Cs2Lu2Bi2S (I4/mmm, #139), neutral bismuth monovacancy (V_Bi), 35-atom cell / HSE / density of states N(E) averaged over approximately EF ± 0.4 eV 0.144 states/eV per atom